Computed values

crystal	system	functional	remark	net Al growth per cycle (100 °C) [atoms/nm²]	net Sc growth per cycle (100 °C) [atoms/nm²]
Al3Sc-on-Al3Sc(111) thermal ALD (Al/Sc-terminated starting surface, ScI3 pulse, then Al(CH3)3 pulse, then H2 pulse)	doses: 10 Pa for 2 s then 100 Pa for 10 s then 100 Pa for 10 s, with 5 s purges	a mean-field microkinetic model on optB88-vdW//rev-vdW-DF2 (worse than guessing on published processes)	this model missed its lab check; saturation is unsure, as dense layers rebuild the surface; no growth of Al3Sc, with solid Al4C3 favoured; that may be false, as this functional puts deposition too far uphill; not yet steady	0.058	0.00